gas-phase reaction W(NEt2)5 → W(NHEt)(NEt2)4 + C2H4 | r²SCAN-D4//PBE0-D3(BJ) (remark: not checked against measurements) | one-step activation enthalpy at 298 K 257.4 kJ mol⁻¹
the gas-phase reaction SnCl3(NHiPr) → SnHCl3 + HN=CMe2 | PBE0-D3(BJ) (remark: not checked against measurements) | one-step activation enthalpy at 298 K 202.7 kJ mol⁻¹ | entropy of activation at 298 K and 1 bar (one step) -5 J/(mol K)
gas-phase reaction CoF2 + SiH4 → CoHF + SiH3F | r²SCAN-D4//PBE0-D3(BJ) (remark: not checked against measurements; the program warned about an electronic state; oxidative addition wasn't searched) | enthalpy of activation, ΔH‡, at T = 298 K for a single step, with separated reactants as the zero of enthalpy 14.9 kJ mol⁻¹
gas-phase reaction RuHF4 → RuF3 + HF | CCSD(T)//PBE0-D3(BJ) (remark: not checked against measurements; a lower saddle may have been missed) | one-step activation enthalpy at 298 K 62.5 kJ mol⁻¹
gas-phase formation of Rh(SiH₃)(CO)₂ and HCl from RhCl(CO)₂ and SiH₄ by silylation | r²SCAN-D4//ωB97X-D3(BJ) (remark: not checked against measurements; the saddle lies below the separated products) | enthalpy of the singlet transition state relative to the separated reactants at 298 K -0.6 kJ mol⁻¹
the gas-phase reaction Ru(EtCp)2 + H2O → Ru(EtCp)(OH) + EtCpH | r²SCAN-D4//PBE0-D3(BJ) (remark: not checked against measurements; the saddle lies below the separated products; the barrier from the reactants' complex may be much higher) | enthalpy of activation, ΔH‡, at T = 298 K for a single step, with separated reactants as the zero of enthalpy 167.2 kJ mol⁻¹
the gas-phase ligand exchange Al(CH3)2Cl + SiH2Cl2 → AlH(CH3)Cl + SiHCl2CH3 | ωB97M-V//ωB97X-D3(BJ) (remark: not checked against measurements) | enthalpy of the singlet transition state relative to the separated reactants at 298 K 80.0 kJ mol⁻¹
the gas-phase reaction Al(CH3CH(CH2)CH3)2Cp → AlH(CH3CH(CH2)CH3)Cp + CH3C(CH2)CH3 | r²SCAN-D4//PBE0-D3(BJ) (remark: the same calculation in ωB97M-V missed its lab check on main-group barriers) | ΔH‡(298 K), single step 115.4 kJ mol⁻¹
bimolecular gas-phase abstraction step SiH₃ + SiHCl₃ → SiH₃Cl + SiHCl₂ | ωB97M-V//ωB97X-D3(BJ) (remark: this method missed its lab check on activation energies) | enthalpy of activation at 298 K (doublet pathway, from separated reactants) 77.0 kJ mol⁻¹
the gas-phase protolysis AlH(CH3)2 + H2O2 → Al(CH3)2(OOH) + H2 | PBE0-D3(BJ)//ωB97X-D3(BJ) (remark: the same calculation in ωB97M-V missed its lab check on activation energies) | enthalpy of the singlet transition state relative to the separated reactants at 298 K -30.4 kJ mol⁻¹
the gas-phase addition MoO2I2 + Si2H6 → MoO(SiH3O)(SiH3)I2 | CCSD(T)//ωB97X-D3(BJ) (remark: not checked against measurements; its basis overbinds saddles with such heavy atoms, so the barrier is probably too low) | enthalpy of the singlet transition state relative to the separated reactants at 298 K 130.1 kJ mol⁻¹
gas-phase ligand exchange between CrO₂Cl₂ and Si₂H₆ to form CrH(O)₂Cl and SiH₃SiH₂Cl | CCSD(T)//ωB97X-D3(BJ) (remark: not checked against measurements; its basis overbinds saddles with such heavy atoms, so the barrier is probably too low) | enthalpy of the singlet transition state relative to the separated reactants at 298 K 92.1 kJ mol⁻¹
gas-phase reaction Al(OMe)3 + H2S → Al(OMe)2(SH) + MeOH | r²SCAN-D4//PBE0-D3(BJ) (remark: not checked against measurements; the saddle lies below the separated products; the reactants first form a complex; the barrier from the reactants' complex may be much higher) | enthalpy of activation, ΔH‡, at T = 298 K for a single step, with separated reactants as the zero of enthalpy -36.8 kJ mol⁻¹
the gas-phase reaction SiH2Cl2 + HF → SiHFCl2 + H2 | ωB97M-V//PBE0-D3(BJ) in PySCF (remark: not checked against measurements; the barrier from the reactants' complex may be much higher) | enthalpy of activation, ΔH‡, at T = 298 K for a single step, with separated reactants as the zero of enthalpy 122.5 kJ mol⁻¹
the gas-phase silylation InF3 + Si2H6 → In(SiH3)F2 + SiH3F | ωB97M-V//ωB97X-D3(BJ) (remark: not checked against measurements) | enthalpy of the singlet transition state relative to the separated reactants at 298 K 11.1 kJ mol⁻¹
the gas-phase reaction Sn(iPr)(NMe2)3 + H2O → Sn(NMe2)3(OH) + C3H8 | CCSD(T)//PBE0-D3(BJ) (remark: not checked against measurements; the barrier from the reactants' complex may be much higher) | enthalpy of activation, ΔH‡, at T = 298 K for a single step, with separated reactants as the zero of enthalpy 146.7 kJ mol⁻¹
homogeneous gas reaction IrH(CO)₄ + H → Ir(CO)₄ + H₂ (abstraction by H) | PBE0-D3(BJ)//ωB97X-D3(BJ) (remark: the same calculation in ωB97M-V missed its lab check on activation energies; strong spin-orbit coupling is left out) | enthalpy of activation at 298 K (doublet pathway, from separated reactants) -4.3 kJ mol⁻¹
gas-phase reaction Ge2H6 + HF → GeH3F + GeH4 | r²SCAN-D4//PBE0-D3(BJ) (remark: not checked against measurements; the barrier from the reactants' complex may be much higher) | enthalpy of activation, ΔH‡, at T = 298 K for a single step, with separated reactants as the zero of enthalpy 158.7 kJ mol⁻¹
the gas-phase reaction Y(iPr)3 → YH(iPr)2 + propene | ωB97M-V//PBE0-D3(BJ) (remark: not checked against measurements; the saddle lies below the separated products) | one-step activation enthalpy at 298 K 57.2 kJ mol⁻¹ | one-step Gibbs energy of the transition state relative to the reactants at 298 K and 1 bar 63 kJ mol⁻¹ | one-step Gibbs energy of the transition state relative to the reactants at 500 K and 1 bar 66 kJ mol⁻¹ | one-step Gibbs energy of the transition state relative to the reactants at 700 K and 1 bar 68 kJ mol⁻¹
gas-phase reaction Ti(OEt)4 + H2O → Ti(OH)(OEt)3 + EtOH | ωB97M(2)//PBE0-D3(BJ) (remark: not checked against measurements; the saddle lies below the separated products; the barrier from the reactants' complex may be much higher) | enthalpy of activation, ΔH‡, at T = 298 K for a single step, with separated reactants as the zero of enthalpy 8.3 kJ mol⁻¹
homogeneous gas-phase protolytic reaction between SiF₄ and HCOOH producing SiF₃OCHO and HF | PW6B95-D3(BJ)//ωB97X-D3(BJ) (remark: the same calculation in ωB97M-V missed its lab check on activation energies; the saddle lies below the separated products) | enthalpy of the singlet transition state relative to the separated reactants at 298 K 45.4 kJ mol⁻¹
gas-phase reaction of IrCl(CO)₃ with H₂O giving the oxidative-addition product IrH(OH)Cl(CO)₃ | ωB97M-V//ωB97X-D3(BJ) (remark: this method missed its lab check on activation energies) | enthalpy of the singlet transition state relative to the separated reactants at 298 K 182.8 kJ mol⁻¹
homogeneous gas-phase protolytic reaction between SiH₂Cl₂ and H₂O₂ producing SiH₂ClOOH and HCl | PW6B95-D3(BJ)//ωB97X-D3(BJ) (remark: the same calculation in ωB97M-V missed its lab check on activation energies; part of the path wasn't followed, so the barrier may be higher) | enthalpy of the singlet transition state relative to the separated reactants at 298 K 64.6 kJ mol⁻¹
homogeneous gas-phase protolytic reaction between TiF₄ and HI producing TiF₃I and HF | r²SCAN-D4//ωB97X-D3(BJ) (remark: the same calculation in ωB97M-V missed its lab check on activation energies) | enthalpy of the singlet transition state relative to the separated reactants at 298 K 48.5 kJ mol⁻¹